Computed values

Within r²SCAN, amorphous Sr0.7Al0.3O1.15 on GaN (remark: a learned potential made the glass) is found to have a density of the dielectric of 4.021 g/cm3 and an insulator's high-frequency relative permittivity ε<sub>∞</sub> of 3.022.
amorphous BaO on SiGe was studied in r²SCAN (remark: a learned potential made the glass; this method failed its lab check), where its density of the dielectric equals 5.281 g/cm3 and its insulator's high-frequency relative permittivity ε<sub>∞</sub> equals 3.736.
a-AlNbO<sub>4</sub> in contact with GaN was studied in r²SCAN (remark: a learned potential made the glass), where its density of the dielectric equals 3.511 g/cm3 and its insulator's high-frequency relative permittivity ε<sub>∞</sub> equals 3.348.
a-Al<sub>0.9</sub>Pr<sub>0.1</sub>O<sub>1.5</sub> in contact with GaN was studied in r²SCAN (remark: a learned potential made the glass), where its density of the dielectric equals 3.436 g/cm3 and its insulator's high-frequency relative permittivity ε<sub>∞</sub> equals 2.838.
a-Al<sub>0.9</sub>Ge<sub>0.1</sub>O<sub>1.55</sub> in contact with SiGe<sub>3</sub> was studied in r²SCAN (remark: a learned potential made the glass; this method failed its lab check), where its density of the dielectric equals 3.108 g/cm3 and its insulator's high-frequency relative permittivity ε<sub>∞</sub> equals 2.696.
a-Sr<sub>0.7</sub>Hf<sub>0.3</sub>O<sub>1.3</sub> in contact with MoS<sub>2</sub> monolayer was studied in r²SCAN (remark: a learned potential made the glass; this method failed its lab check), where its density of the dielectric equals 5.565 g/cm3 and its insulator's high-frequency relative permittivity ε<sub>∞</sub> equals 3.302.
Within r²SCAN, a-Al<sub>0.8</sub>Lu<sub>0.2</sub>O<sub>1.5</sub> in contact with GaN (remark: a learned potential made the glass) is found to have a density of the dielectric of 4.456 g/cm3 and an insulator's high-frequency relative permittivity ε<sub>∞</sub> of 2.887.
a-Al<sub>0.7</sub>Sc<sub>0.3</sub>O<sub>1.5</sub> in contact with MoTe<sub>2</sub> monolayer was studied in r²SCAN (remark: a learned potential made the glass; this method failed its lab check), where its density of the dielectric equals 3.174 g/cm3 and its insulator's high-frequency relative permittivity ε<sub>∞</sub> equals 3.107.
a-Sc<sub>0.9</sub>Mg<sub>0.1</sub>O<sub>1.45</sub> in contact with InP was studied in r²SCAN (remark: a learned potential made the glass; this method failed its lab check), where its density of the dielectric equals 3.654 g/cm3 and its insulator's high-frequency relative permittivity ε<sub>∞</sub> equals 4.114.
a-TiO<sub>2</sub> in contact with InGaAs<sub>2</sub> was studied in r²SCAN (remark: a learned potential made the glass; this method failed its lab check), where its density of the dielectric equals 3.211 g/cm3 and its insulator's high-frequency relative permittivity ε<sub>∞</sub> equals 4.547.
Within r²SCAN, a-Al<sub>0.8</sub>Ca<sub>0.2</sub>O<sub>1.4</sub> in contact with WSe<sub>2</sub> monolayer (remark: a learned potential made the glass; this method failed its lab check) is found to have a density of the dielectric of 2.839 g/cm3 and an insulator's high-frequency relative permittivity ε<sub>∞</sub> of 2.676.
Within r²SCAN, a-Ba<sub>0.8</sub>Zr<sub>0.2</sub>O<sub>1.2</sub> in contact with WSe<sub>2</sub> monolayer (remark: a learned potential made the glass; this method failed its lab check) is found to have a density of the dielectric of 5.089 g/cm3 and an insulator's high-frequency relative permittivity ε<sub>∞</sub> of 3.545.
amorphous Al0.9Y0.1O1.5 on GaN was studied in r²SCAN (remark: a learned potential made the glass), where its density of the dielectric equals 3.251 g/cm3 and its insulator's high-frequency relative permittivity ε<sub>∞</sub> equals 2.806.
Within r²SCAN, a-AlO<sub>1.29</sub>N<sub>0.14</sub> in contact with 4H-SiC (remark: a learned potential made the glass) is found to have a density of the dielectric of 3.122 g/cm3 and an insulator's high-frequency relative permittivity ε<sub>∞</sub> of 2.936.
Within r²SCAN, a-Ti<sub>0.9</sub>B<sub>0.1</sub>O<sub>1.19</sub>N<sub>0.51</sub> in contact with GaN (remark: a learned potential made the glass) is found to have a density of the dielectric of 3.442 g/cm3 and an insulator's high-frequency relative permittivity ε<sub>∞</sub> of 5.868.
a-Al<sub>0.9</sub>P<sub>0.1</sub>O<sub>1.6</sub> in contact with GaN was studied in r²SCAN (remark: a learned potential made the glass), where its density of the dielectric equals 2.654 g/cm3 and its insulator's high-frequency relative permittivity ε<sub>∞</sub> equals 2.449.